Within r2SCAN+rVV10, the reaction [C4H9O3P]H* + MoCl5 → [C4H9O3P]MoCl4* + HCl at a full inhibitor layer of butylphosphonic acid (bound by BuPO3H2 → PC4H10O3* + H*; 2.8 per nm²) on wurtzite CoO(0001) with 5.7 bridging OH per nm² (a model of cobalt's native oxide) (1.40 nm² cell) (remark: an unconfirmed saddle; its electronic state is in doubt) is found to have a reacting H–Cl bond distance at the saddle point of 1.38 Å, a reacting Mo–O bond distance at the saddle point of 1.94 Å, a reacting O–H bond distance at the saddle point of 1.47 Å and a reacting Mo–Cl bond distance at the saddle point of 3.53 Å.
Within r2SCAN+rVV10, the reaction O-H* + MoO2Cl2 → O-MoO2Cl* + HCl at a full inhibitor layer of (dimethylamino)trimethylsilane (bound by SiMe3(NMe2) + H* → SiC3H9* + C2H7N; 3.3 per nm²), less one molecule per cell, on Si$_{0.5}$Ge$_{0.5}$(100) with OH on the Si end and H on the Ge end of each dimer, placed on alternate sides of the row (1.22 nm² surface unit cell) (remark: one random arrangement of the alloy) is found to have a reacting H–Cl bond distance at the saddle point of 1.43 Å, a reacting Mo–O bond distance at the saddle point of 1.98 Å, a reacting O–H bond distance at the saddle point of 1.37 Å and a reacting Mo–Cl bond distance at the saddle point of 2.78 Å.
The reaction O-H* + HfCpCl3 → O-Hf(C5H5)Cl2* + HCl (HfCpCl3 = trichloro(cyclopentadienyl)hafnium) at a full inhibitor layer of butanethiol (bound by BuSH + OH* → C4H9S* + H2O; 3.3 per nm²), less one molecule per cell, on amorphous HfO$_{2}$ surface with an OH density of 6.7 nm⁻² (1.19 nm² surface unit cell) was studied in r2SCAN+rVV10 (remark: one patch of a glass that a learned potential made), where its reacting H–Cl bond distance at the saddle point equals 1.48 Å, its reacting Hf–O bond distance at the saddle point equals 1.95 Å, its reacting O–H bond distance at the saddle point equals 1.31 Å and its reacting Hf–Cl bond distance at the saddle point equals 3.61 Å.